compound, space group, system, functional, result
BaAuCd3, I4mm, -, DFT (PBEsol), volume 26 Å³/atom
InS2Sc, No. 166, -, WC, shear modulus (Hill average) 33.21 GPa; Young's modulus (Hill average) 83.60 GPa; elastic constant C11 103.8 GPa; elastic constant C12 29.00 GPa; elastic constant C13 34.65 GPa
La3P2S, No. 71, -, HSE06 hybrid DFT, lowest optical phonon at the zone centre (negative if imaginary) 105.6 cm⁻¹
CuSn4, No. 68, -1% axial strain in the [010] direction, vdW-DF3-opt1, density of states within about 0.2 eV of the Fermi level 0.442 states/eV per atom
As3Ga7P3Sb, No. 160, -, HSE06 hybrid DFT, calculated smallest direct gap 0.605 eV
D022 VAl3, I4/mmm, -, r2SCAN meta-GGA, volume 14 Å³/atom
Ni2PdSn, No. 63, lattice fixed to that of Ni2AuSn, DFT-LDA, density of states within about 0.2 eV of the Fermi level 0.672 states/eV per atom
AuLiCuPSe4, I-4, +1% uniaxial strain along [001], SCAN0, "calculated smallest direct gap 2.416 eV; energy relative to the unstrained cell 0.156 meV/atom; uniaxial stress, positive in tension 0.339 GPa"
LiNbO3-type zinc metagermanate, -, +1% axial strain in the [11-20] direction, MVS, calculated band gap 2.9 eV
F6GeKLi, No. 149, -, PBEsol+D3(BJ), mean electron effective mass 0.82 m_e
BaCaN2Sb2, No. 115, -, MS-PBEl, formation energy -0.2 eV/atom
PdRuSi2, No. 225, -, HSE06 hybrid DFT, density of states within about 0.2 eV of the Fermi level 0.677 states/eV per atom; mean Fermi velocity 4.934 10⁵ m/s; elastic constant C11 164.8 GPa; elastic constant C12 250.9 GPa; elastic constant C44 44.48 GPa